Computed values

| compound | case | method | remark | result |
|---|---|---|---|---|
| Pd_6/m-HfO2(-111) with 2.3 terminal OH/nm² and 2.3 bridging OH/nm² | lowest-energy structure lying parallel to the surface | r²SCAN+rVV10 | - | shortest Pd-Pd bond length in the cluster 2.46 Å; shortest bond length to surface O 2.10 Å; Bader charge transfer from the cluster to the support (positive when the cluster loses electrons) 0.02 e; μ_spin(cluster), Hirshfeld 0.0 Bohr magnetons; energy to detach the cluster from the support with its shape held frozen (positive if bound) 5.84 eV |
| α-cristobalite SiO2(101) with 4.9 Q3 silanols (single Si-OH) per nm² | reaction O-ZnMe* + H → O-Zn(CH2)* + H2 (hydrogen abstraction by a radical; following O-H* + ZnMe2 → O-ZnMe* + CH4; the grafted Zn is bonded to one O of the surface), 1.63 nm² surface cell | ωB97M-V//r²SCAN+rVV10 | not checked against measurements | Ea from the adsorbed state 0.34 eV; transition state energy with respect to the isolated reactants 0.40 eV; reverse barrier from the adsorbed products 0.50 eV; overall reaction barrier, maximum energy rise from any state to a subsequent state, including product desorption 0.40 eV |
| amorphous Al2O3 with 7.2 F per nm² | etch step HBr(g) → Br (on 1 Al) + H (on 1 O), with the surface's O-Al and O-Al parted (HBr splitting its H-Br bond, starting over Al and O), 1.11 nm² cell | r²SCAN+rVV10 | not checked against measurements; one patch of a glass that a learned potential made; the surface is metastable, as it has a lower form | adsorption energy of the pre-reaction complex (negative if exothermic) -0.64 eV |
| MoO2(acac)2 adsorbed on Mo(321) precovered with 7.8 H per nm² | 1.67 nm² cell, acac: acetylacetonate | r²SCAN+rVV10//rev-vdW-DF2 | the same calculation in rev-vdW-DF2 missed its lab check on clean surfaces; an adsorbed state may be short-lived | adsorption energy difference from the bare surface (positive if weaker) 0.85 eV |